Simulation summary

gaseous NF2Cl (name: chlorodifluoroamine) was studied in binary-encounter-Bethe (BEB) theory on G0W0 levels//ωB97X-D3(BJ) (remark: this method missed its lab check), where its peak total electron-impact ionization cross section equals 7.02 Å².
Within rev-vdW-DF2, HCOOH* decomposition to CHOH* and O* on the (111) face of rhodium carrying 1.9 acetylacetonate groups per square nanometer (1.57 nm² cell, acac: acetylacetonate) (remark: the barrier may be too high, as the path starts above the reactants' lowest state) is found to have a O-C distance in the transition state (breaking bond) of 2.05 Å, a magnitude of the transition state's imaginary frequency (rigid slab) of 366 cm-1, a net Bader charge on the adsorbate in the transition state of -0.59 e and a zero-point correction to the forward barrier of -0.06 eV.